monoclinic TiMo₂SnS₈ [C2/m], +1.5% uniaxial deformation along [100] | PBEsol | near-Fermi-level density of states (DOS, window half-width ≈ 0.4 eV): 0.477 states/eV per atom | strain energy per atom: 1.064 meV atom⁻¹ | tension-positive uniaxial stress: 1.137 GPa
hexagonal Cu₂PI [P-6m2] | r2SCAN+rVV10 | near-Fermi-level density of states (DOS, window half-width ≈ 0.4 eV): 0.364 states/eV per atom
BaZrIr6Si4 [P6/mmm] | SCAN | near-Fermi-level density of states (DOS, window half-width ≈ 0.4 eV): 0.332 states/eV per atom
rhombohedral Mo₆SbSe₈ [R-3], using the Mo₆SbS₈ cell parameters | PBEsol | near-Fermi-level density of states (DOS, window half-width ≈ 0.4 eV): 0.364 states/eV per atom
tetragonal Ti₇Cu₃Al₄ [P4mm] | LDA | near-Fermi-level density of states (DOS, window half-width ≈ 0.4 eV): 0.995 states/eV per atom | maximum spin magnetic moment on a single atom: 0.000 μB
VPt2Si3 [Pmc21], +2% biaxial strain in the (001) plane | LDA | near-Fermi-level density of states (DOS, window half-width ≈ 0.4 eV): 0.345 states/eV per atom | strain energy per atom: 12.02 meV atom⁻¹ | mean in-plane stress σ∥ (positive = tensile): 6.838 GPa
orthorhombic TaNb₂N₃ [Cmmm] | PBE | near-Fermi-level density of states (DOS, window half-width ≈ 0.4 eV): 0.478 states/eV per atom
monoclinic Ta₄NbCr₃C₄ [Pm], +5.4% [001]/[010] shear strain | rev-vdW-DF2 | near-Fermi-level density of states (DOS, window half-width ≈ 0.4 eV): 0.571 states/eV per atom